Calculated properties

r2SCAN+SOC run on orthorhombic CuNb₈ in Fmmm finished: near-Fermi-level density of states (DOS, window half-width ≈ 0.4 eV) = 1.020 states/eV per atom
PBEsol run on Ca4Au2Ge in R-3m, Na substituting for Ca (5-fold site), 25% Na (remark: doubtful: the average over energy may be far from the value at the Fermi level itself, and can even change the other way) finished: near-Fermi-level density of states (DOS, window half-width ≈ 0.4 eV) = 0.369 states/eV per atom
PBEsol run on Zr6Ni2LiCu3Al6 in P-6 finished: near-Fermi-level density of states (DOS, window half-width ≈ 0.4 eV) = 0.602 states/eV per atom, excess enthalpy over a mechanical mixture of P6̄2m Zr₃NiCu₂Al₃ and P6̄2m Zr₃NiLi₂Al₃ = 2.480 meV per atom
PBEsol run on α-tungsten diphosphide, vanadium-on-W substitution, substituted fraction x = 1/12 finished: near-Fermi-level density of states (DOS, window half-width ≈ 0.4 eV) = 0.326 states/eV per atom
HSE06 run on tetragonal Al₂IrO₆ in P4₂/mnm finished: near-Fermi-level density of states (DOS, window half-width ≈ 0.4 eV) = 0.218 states/eV per atom
PBEsol run on orthorhombic InAl₂Cu₂Ni₂ in Amm2 finished: near-Fermi-level density of states (DOS, window half-width ≈ 0.4 eV) = 0.366 states/eV per atom, excess enthalpy over a mechanical mixture of I4mm Ni₂Cu₂Al₃ and I4mm Ni₂Cu₂In₃ = 41.31 meV per atom
PBEsol run on tetragonal AgCsCl₃ in I4/mmm, K_Cs, substituted fraction x = 1/6 finished: near-Fermi-level density of states (DOS, window half-width ≈ 0.4 eV) = 0.214 states/eV per atom
MVS run on MnCo2Ge in Fm-3m, As substituting for Mn, 25% As finished: near-Fermi-level density of states (DOS, window half-width ≈ 0.4 eV) = 0.442 states/eV per atom, spin polarisation near the Fermi level = 6.70 %, total spin moment per cell = 18.4 Bohr magnetons, maximum site-projected spin moment = 3.441 Bohr magnetons
r2SCAN+SOC run on CaLaPd5P2 in P4/mmm, Sr substituting for Ca, 1 in 4 finished: near-Fermi-level density of states (DOS, window half-width ≈ 0.4 eV) = 0.240 states/eV per atom
mBEEF run on rhombohedral NbHf₄C₅ in R3̄m finished: near-Fermi-level density of states (DOS, window half-width ≈ 0.4 eV) = 0.196 states/eV per atom
r2SCAN run on monoclinic Sn₃In₃Ir₄ in P2/m finished: near-Fermi-level density of states (DOS, window half-width ≈ 0.4 eV) = 0.343 states/eV per atom
r2SCAN run on monoclinic Sn₂Au₈SiGeSb₄ in C2/m finished: near-Fermi-level density of states (DOS, window half-width ≈ 0.4 eV) = 0.404 states/eV per atom, frequency of the highest optical mode at Γ in the computed cell = 201.2 cm^-1
TM run on trigonal InCuNiHf in P3̄m1 finished: near-Fermi-level density of states (DOS, window half-width ≈ 0.4 eV) = 0.524 states/eV per atom
r2SCAN+rVV10 run on hexagonal Sn₂RhHf₆ in P6̄2m finished: near-Fermi-level density of states (DOS, window half-width ≈ 0.4 eV) = 0.725 states/eV per atom
HSE06 run on Mn5Si3-type Y₅Si₃, W_Si, substituted fraction x = 1/12 finished: near-Fermi-level density of states (DOS, window half-width ≈ 0.4 eV) = 0.455 states/eV per atom
HSE06 run on monoclinic Ga₂Nb₃Ta₃N₂ in Cm finished: near-Fermi-level density of states (DOS, window half-width ≈ 0.4 eV) = 0.346 states/eV per atom, excess enthalpy over a mechanical mixture of Cmcm Ta₃GaN and Cmcm Nb₃GaN = -6.116 meV per atom
r2SCAN run on orthorhombic Al₆Fe in Cmcm, Ga_Fe, substituted fraction x = 1/4 finished: near-Fermi-level density of states (DOS, window half-width ≈ 0.4 eV) = 0.404 states/eV per atom
MS-B86bl run on orthorhombic GaAl₅Pt₈Ca₄Si₂ in Cmm2, large pair separation finished: near-Fermi-level density of states (DOS, window half-width ≈ 0.4 eV) = 0.451 states/eV per atom
LDA run on tetragonal Ga₄V₂Sc in I4/mmm, Sc_V⁰, supercell size: 28 atoms finished: near-Fermi-level density of states (DOS, window half-width ≈ 0.4 eV) = 0.623 states/eV per atom, total spin moment per cell = 0.000 Bohr magnetons, maximum site-projected spin moment = 0.000 Bohr magnetons
HSE06 run on orthorhombic CrVB₂ in Amm2, Mo_V, substituted fraction x = 1/7 finished: near-Fermi-level density of states (DOS, window half-width ≈ 0.4 eV) = 0.358 states/eV per atom
HSEsol run on In2PSb in P3m1 finished: near-Fermi-level density of states (DOS, window half-width ≈ 0.4 eV) = 0.039 states/eV per atom
rev-vdW-DF2 run on triclinic Sc₆SbAs₃S₂ in P1̄, V_As⁰ (site 1 of 2), supercell size: 36 atoms finished: near-Fermi-level density of states (DOS, window half-width ≈ 0.4 eV) = 0.405 states/eV per atom
SCAN+rVV10 run on trigonal MoZrSe₃Te in P3m1, Sb_Se (site 2 of 3), substituted fraction x = 1/12 finished: near-Fermi-level density of states (DOS, window half-width ≈ 0.4 eV) = 0.488 states/eV per atom
r2SCAN run on La2Pd6Zn in P-3m1, neutral B interstitial, 27-atom cell finished: near-Fermi-level density of states (DOS, window half-width ≈ 0.4 eV) = 0.303 states/eV per atom
vdW-DF2 run on 6H-barium ruthenate in P6₃/mmc, Au_Ru (site 2 of 2), substituted fraction x = 1/6 finished: near-Fermi-level density of states (DOS, window half-width ≈ 0.4 eV) = 0.671 states/eV per atom
r2SCAN run on orthorhombic SnHgSr in Cmc2₁, La_Sr, substituted fraction x = 1/8 finished: near-Fermi-level density of states (DOS, window half-width ≈ 0.4 eV) = 0.366 states/eV per atom
HSE03 run on rhombohedral NiRhTi₂Sb₂ in R3m finished: near-Fermi-level density of states (DOS, window half-width ≈ 0.4 eV) = 0.554 states/eV per atom
r2SCAN run on trigonal Nb₃ZrCN₃ in P3m1, C_N⁰ (site 1 of 3), supercell size: 32 atoms finished: near-Fermi-level density of states (DOS, window half-width ≈ 0.4 eV) = 0.376 states/eV per atom
r2SCAN+SOC run on tetragonal Al₄Ru₅W in P4/mmm, Ru_W⁰, supercell size: 40 atoms finished: near-Fermi-level density of states (DOS, window half-width ≈ 0.4 eV) = 0.657 states/eV per atom
PBEsol run on GdCo3Ga2 in P6/mmm, neutral Gd vacancy (6-fold site), 36-atom cell finished: near-Fermi-level density of states (DOS, window half-width ≈ 0.4 eV) = 1.087 states/eV per atom, spin polarisation near the Fermi level = -38.88 %, maximum site-projected spin moment = 6.911 Bohr magnetons
PBEsol run on rhombohedral CrHf₄N₅ in R3̄m, V_N⁰ (site 1 of 3), supercell size: 40 atoms finished: near-Fermi-level density of states (DOS, window half-width ≈ 0.4 eV) = 0.286 states/eV per atom, spin polarisation near the Fermi level = -17.09 %, total spin moment per cell = 7.488 Bohr magnetons, maximum site-projected spin moment = 1.819 Bohr magnetons
r2SCAN run on monoclinic RhCaGe₂ in C2/m, Ge_Rh⁰, supercell size: 32 atoms finished: near-Fermi-level density of states (DOS, window half-width ≈ 0.4 eV) = 0.383 states/eV per atom